First-principles data

LAK on r2SCAN geometries predicts that a Zn atom (bonded to 4 O; 3.92 Å from the defect) at an O vacancy holding one H (charge +1; as H on metal; the missing O was bonded to 1 In, 1 Ga and 2 Zn; nearest metals Ga at 1.9 Å, Zn at 2.4 Å, Zn at 2.5 Å, In at 2.8 Å and Ga at 3.3 Å) in amorphous InGaZnO4 (cooled at 270 K/ps) (remark: such values missed their lab check; a learned potential made the glass) has a ⁶⁷Zn NQCC (C_Q) of -25.4 MHz.
HSE06-D3(BJ)//r2SCAN+rVV10 gives the etch step (*O)2Si(OH)2 + H2O(g) → (*O)Si(OH)3 + *OH (H2O breaking the Si-O back bond, with a neighbouring group of the surface as the proton's relay; once the site has reacted with 1 H2O) on a-SiO2 (4.1 OH/nm²) (initial coordination shell of the reacting Si: 4 O at 1.61, 1.63, 1.63 and 1.63 Å, scissile bond 1.63 Å, supercell area 1.45 nm²) (remark: one patch of a glass that a learned potential made; one site of one small amorphous model; the surface is metastable, as it has a lower form) a theoretical thin-slab energy gap before the reaction step, taking surface states into account of 7.39 eV, a position of the slab's highest filled level prior to reaction, with the vacuum level set to zero of -9.02 eV, a pre-reaction lowest unoccupied energy level of the slab with respect to vacuum of -1.63 eV, a theoretical band gap of the thin slab at the transition state, including surface states of 7.21 eV and a theoretical E_gap (thin slab, incl. surface states, products adsorbed) of 7.59 eV.